Q: What does r2SCAN+rVV10 give for a surface Cu atom (bonded to 9 Cu, and to B of the adsorbate; level with the adsorbate-free surface's top heavy atom; one of 2 alike) beside the adsorbed product of the step B2H6 → H* + B2H5* (B2H6 dissociates at its B-H bond) on bare Cu(111) (coverage 1.14 per nm²) (remark: the product may have lower forms)?
A: The shortest bond length Cu-Cu is 2.47 Å, the longest bond length Cu-Cu is 2.55 Å and the bond length Cu-B (to the adsorbate) is 2.21 Å.

Task: estimate the HSE06 on r2SCAN geometries result for an O atom (bonded to 2 In and 2 Ga; 3.72 Å from the defect) at an O vacancy with one H 3.4 Å away (charge -1; as H on metal; the missing O was bonded to 3 In and 1 Ga; the metals nearest to the vacant site are In at 1.5 Å, In at 2.0 Å, Ga at 2.2 Å, In at 3.3 Å and Ga at 3.6 Å) in amorphous In-Ga mixed oxide with a molar In-to-Ga ratio of 1:1 (remark: such values missed their lab check; a learned potential made the glass; metals trap two of the electrons, and in HSE06 such forms are almost never as stable as charge +1).
Answer: quadrupole coupling C_Q of ¹⁷O 2.73 MHz

Task: estimate the r2SCAN result for Cl on the N sublattice at the Σ5 symmetric tilt grain boundary with (210) boundary plane and [001] tilt axis in rock-salt TiN (0.80 nm² per solute atom) (remark: not checked against measurements; may not be fully relaxed; the solute relaxes over 1 Å off that site).
Answer: segregation energy from a substitutional site in bulk TiN (negative if bound) (most stable site) -2.71 eV

Task: estimate the r2SCAN+rVV10 on rescaled rev-vdW-DF2 geometries result for H in-diffusion at Al-terminated NiAl(100) (initial state: most stable subsurface site down to 2.15 Å, final state: most stable site 2.15–4.3 Å deep, moving atom: the most weakly adsorbed of 7 H per cell (10.6 nm⁻²), others remain adsorbed) (remark: not checked against measurements).
Answer: overall barrier (without zero-point energy) 0.87 eV

Task: estimate the r2SCAN ΔSCF on r2SCAN+rVV10 geometries result for an O atom (in C6H15O6Si; bonded to 2 O) of the adsorbed product of the step O-Si(OEt)3* + O3 → O-Si(OEt)2(OCHMe-OOOH)* (earlier: Si(OEt)4 binds at O-H and loses OEt as EtOH) on α-cristobalite SiO2(101) with 4.9 single silanols per nm² (coverage 0.61 per nm²) (remark: its lab check passed, but had no case like this; the product may have lower forms; less sure, as electrons probably drifted into a level that the hole pulls down).
Answer: core-level O 1s binding energy (from the vacuum level of the adsorbate-free surface, calibrated to one measured line) 540.98 eV, core-level O 1s binding-energy shift (relative to the substrate's own line) 3.01 eV and final-state (screening) part of the O 1s shift (relative to the substrate's own line) -0.34 eV

Task: estimate the r2SCAN result for a Zn atom (bonded to 4 O at 1.87 to 2.09 Å) in amorphous In-Zn mixed oxide with a molar In-to-Zn ratio of 1:3 (quenched sample no. 6, free of defects) (remark: such values missed their lab check; a learned potential made the glass).
Answer: quadrupole coupling C_Q of ⁶⁷Zn -22.6 MHz and field-gradient asymmetry η 0.35

Q: What does HSE06 on r2SCAN+rVV10 geometries give for t-phase Hf0.5Zr0.5O2 (space group P42/nmc) with 12.5 cation% Sc and 6.25 cation% W (relaxed lattice parameters and positions (zero stress), one Hf13Zr13Sc4W2O64 SQS, no configurational averaging) (remark: the same calculation in r2SCAN+rVV10 missed its lab check; the tetragonal cell is distorted, and is tetragonal only on average)?
A: The energy relative to the polar Pca21 phase is 7.3 meV per formula unit.

Task: estimate the G0W0@ωB97X-D3(BJ)//ωB97X-D3(BJ) result for gaseous SiF3(OSiH3) (name: trifluoro(siloxy)silane).
Answer: binding energy of occupied level 1 (counted from the highest, with levels of like energy grouped) 12.7 eV, binding energy of occupied level 2 (counted from the highest, with levels of like energy grouped) 14.9 eV, binding energy of occupied level 3 (counted from the highest, with levels of like energy grouped) 15.9 eV, binding energy of occupied level 4 (counted from the highest, with levels of like energy grouped) 16.4 eV, binding energy of occupied level 5 (counted from the highest, with levels of like energy grouped) 16.5 eV and binding energy of occupied level 6 (counted from the highest, with levels of like energy grouped) 17.1 eV

Q: What does r2SCAN molecular dynamics give for the recoil ejection of HfF from the surface of m-HfO2(001), bare and reconstructed, then with O replaced by 2 F at 5.7 per nm² (HfF given 12.41 eV along the outward surface normal as one unit, bound by 3 Hf-O and 3 Hf-F bonds, Hf 1.69 Å beneath the top atom, 1.06 nm² cell, T = 0 K, one MD run, leaving fragment counted as the kicked atoms and any ligands that stayed on them, without those that detached) (remark: may be off, as the trajectory didn't conserve energy well)?
A: The force pulling the departing fragment back (at 15.74 fs) is 3.65 eV/Å, the force pulling the departing fragment back (at 32.63 fs) is 4.34 eV/Å, the force pulling the departing fragment back (at 49.09 fs) is 4.99 eV/Å, the force pulling the departing fragment back (at 69.67 fs) is 4.86 eV/Å, the force pulling the departing fragment back (at 99.67 fs) is 3.33 eV/Å and the force pulling the departing fragment back (at 138.33 fs) is 0.67 eV/Å.

Task: estimate the PBE0-D3(BJ) on r2SCAN+rVV10 geometries result for Na2Si2O5 with an amorphous structure (cell size: 108 atoms, number of cells: 5) (remark: a learned potential made the glass).
Answer: calculated median gap at Γ with tail states 6.00 eV

Task: estimate the PBEsol on HSE06 geometries result for the S-vacancy pair (S_O–V_Ga) in monoclinic gallium oxide (charge 0, spin 1/2, on the Ga site with 4 O at a mean 1.84 Å and the O site with 3 Ga at a mean 1.87 Å, about C1 symmetry, nucleus: Ga with 3 O at 1.83 to 1.87 Å and 1 S at 2.30 Å, 2.3 Å from the atom with the most spin) (remark: a lower, rearranged state exists).
Answer: quadrupole coupling eQVzz/h of ⁶⁹Ga 36.9 MHz and net spin on the atom (in its Voronoi cell) 0.014 electrons

Task: estimate the r2SCAN result for an O atom (bonded to 3 Ga; 2.53 Å from the defect) at an O vacancy holding one H (charge -1; as H on metal; the missing O was bonded to 3 Ga; nearest metals Ga at 1.6 Å, Ga at 1.8 Å, Ga at 2.5 Å, Ga at 3.4 Å and Ga at 3.6 Å) in amorphous In-Ga mixed oxide with a molar In-to-Ga ratio of 1:5 (remark: not checked against measurements; a learned potential made the glass; metals trap two of the electrons, and in HSE06 such forms are almost never as stable as charge +1; without the cell's charged background, about 0.2 eV higher per unit of positive charge; with the core hole its sign may differ).
Answer: initial-state O 1s binding-energy shift (relative to its element's mean in the defect-free film) -0.10 eV and initial-state O 1s binding-energy shift (relative to the same atom without the defect) -0.25 eV

Q: What does optB88-vdW on rev-vdW-DF2 geometries give for an ordered monolayer of the phosphonic acid C4H11O3P (R-PO(OH)2 → RPO3H* + H*, R = butyl, H* on a surface anion) on bare rutile TiO2(110) (areal density 5.23 nm⁻², 2-molecule supercell) (remark: not checked against measurements; sensitive to the slab's thickness; not every molecule is bonded to the surface; protons moved, so the layer isn't quite the equation's product)?
A: The reaction energy per molecule (from the uncoated surface and the gas, negative if favourable) is -2.42 eV.

Task: estimate the r2SCAN+rVV10 result for (10-10) cleavage of trigonal HfS2 (hafnium disulfide) in P-3m1, #164 (1T, fracture plane between atomic planes 1.05 Å apart, S termination on both cleaved faces) (remark: on a k-mesh that may miss the band edges).
Answer: calculated band gap (at a rigid opening of 0.15 Å) 1.30 eV, calculated band gap (at a rigid opening of 0.3 Å) 1.27 eV, calculated band gap (at a rigid opening of 0.45 Å) 1.25 eV, calculated band gap (at a rigid opening of 0.53 Å) 1.25 eV, calculated band gap (at a rigid opening of 0.6 Å) 1.25 eV and calculated band gap (at a rigid opening of 0.8 Å) 1.28 eV

Task: estimate the DD-PBE0 on HSE06 geometries result for Co on the Hf site (Co_Hf) in hafnon (hafnium silicate) (charge -1, spin 2, about C2v symmetry, nucleus: Hf with 8 O at 2.10 to 2.28 Å, 3.49 Å from the atom with the most spin, mean of 2 alike) (remark: hardly checked against measurements for such a metal; the isotropic part lacks core polarization).
Answer: isotropic ¹⁷⁷Hf hyperfine coupling a -1.31 MHz and axial ¹⁷⁷Hf hyperfine coupling b (A∥ = a + 2b) -0.09 MHz

Q: What does ωB97M-V/SMD//B3LYP-D4 with 12 explicit outer waters and a learned potential's vibrations give for the aqueous conversion of [La(HO2)2(OH)(H2O)3] (dodecahedral, singlet, ligand bound by 2 O and 2 OH, protonated at coordinated O ×2) to [La(HO2)2(OH)(H2O)5] (tricapped trigonal prismatic, singlet, ligand bound by 1 O and 2 OH, protonated at coordinated O ×2) (balanced by liquid water; ligand, in any protonation state: peroxide) (remark: not checked against measurements; unsure by about 10 kJ/mol)?
A: The standard Gibbs energy change at 25 °C is 4.0 kJ/mol.

Q: What does r2SCAN give for Br trapped at a vacancy of Si in Ti5Si3 in P63/mcm (Br next to 9 Ti and 2 Si, including the vacancy's formation, Br taken from Br2 gas, removed Si referred to the pure element) (remark: not checked against measurements)?
A: The solution energy (without zero-point energy) is 1.85 eV and the solution energy (with zero-point energy) is 1.87 eV.

Task: estimate the G0W0@ωB97X-D3(BJ)//ωB97X-D3(BJ) result for gaseous Bi(SH)3 (name: tris(sulfanyl)bismuth).
Answer: binding energy of occupied level 1 (counted from the highest, with levels of like energy grouped) 9.2 eV

Q: What does r2SCAN give for an In atom (with a share of the trapped electrons; neighbours O at 2.10, 2.11, 2.23 and 2.25 Å; nearest metal In at 2.88 Å; 2.35 Å from the defect) at an O vacancy with one H 2.5 Å away (charge -1; as H on metal; the missing O was bonded to 3 In; the metals nearest to the vacant site are In at 1.9 Å, In at 2.2 Å, In at 2.4 Å, In at 2.5 Å and Ga at 3.6 Å) in amorphous In-Ga-Zn oxide (In:Ga:Zn = 5:1:6) (remark: not checked against measurements; a learned potential made the glass; it may ionize in a larger cell; metals trap two of the electrons, and in HSE06 such forms are almost never as stable as charge +1; includes a lasting rearrangement of the glass; without the cell's charged background, about 0.2 eV higher per unit of positive charge; with the core hole its sign may differ)?
A: The initial-state In 1s binding-energy shift (relative to its element's mean in the defect-free film) is 0.40 eV and the initial-state In 1s binding-energy shift (relative to the same atom without the defect) is 0.10 eV.

Task: estimate the HSE06-D3(BJ)//r2SCAN+rVV10 with a ωB97M-V cluster correction result for the reaction O-H* + Ta(NMe2)5 → O-Ta(NMe2)4* + HNMe2 (first ligand exchange) on OH-functionalized Si(100)-(2×1) with one OH/H pair on each dimer, identically oriented throughout the row (1.18 nm² surface cell) (remark: not checked against measurements).
Answer: adsorption energy before reaction (negative if bound) -1.05 eV, reaction energy (from the separated reactants to the separated products) -1.48 eV, reaction energy (from the separated reactants to the adsorbed products, before desorption) -2.50 eV and desorption energy of the gaseous product 1.02 eV

Task: estimate the HSE06 on r2SCAN+rVV10 geometries result for 2H-MoS2 (P63/mmc) with Hf on 4.17% of the Mo sites (7.7×10²⁰ cm⁻³) (bulk layered crystal, periodic array of neutral dopants, at the undoped r2SCAN+rVV10 lattice, no spin-orbit coupling) (remark: not checked against measurements).
Answer: shift on doping of the lowest level into which the conduction band edge splits -0.032 eV, spectral weight of the lowest level into which the conduction band edge splits 25 %, shift on doping of the second-lowest level into which the conduction band edge splits 0.067 eV and spectral weight of the second-lowest level into which the conduction band edge splits 69 %

Q: What does HSE06 ΔSCF on r2SCAN geometries give for an O atom (of a hydroxyl; neighbours Zn at 2.02 Å (which has 4 O), In at 2.22 Å (6 O), In at 2.28 Å (6 O); H at 0.989 Å; 0.99 Å from the defect) at interstitial H (charge -1; as a hydroxyl; nearest metals Zn at 2.3 Å, Ga at 2.6 Å, In at 2.7 Å, In at 2.7 Å and In at 2.8 Å) in amorphous In-Ga-Zn oxide (In:Ga:Zn = 1:2:1) (remark: a learned potential made the glass; metals trap two of the electrons, and in HSE06 such forms are almost never as stable as charge +1; includes a lasting rearrangement of the glass; without the cell's charged background, about 0.2 eV higher per unit of positive charge)?
A: The core-level O 1s binding-energy shift (relative to its element's mean in the defect-free film) is 1.22 eV.

Q: What does PBEsol on r2SCAN geometries give for diffusion of interstitial In in hexagonal ZrB2 (zirconium diboride) in P6/mmm, #191 (remark: not checked against measurements; may not be converged with the cell's size; a lower path may be missing)?
A: The solution energy at the highest saddle (against bulk In) is 15.65 eV.

Task: estimate the DLPNO-CCSD(T)/CBS//B3LYP-D4 plus ωB97M-V/SMD solvation result for Si–Ge bond cleavage in SiH2(GeH3)-GeH3 (a cluster model of SiGe) by HF in aqueous solution (+1 explicit H2O, [etchant] = 1 M, associative route) (remark: this method missed its lab check; the change with temperature is unreliable; ωB97M-V's barriers for Ge and SiGe are far above those from measured etch rates).
Answer: log10 of the Eyring rate per bond in s⁻¹ (80 °C, 1 mol/L of etchant) -9.8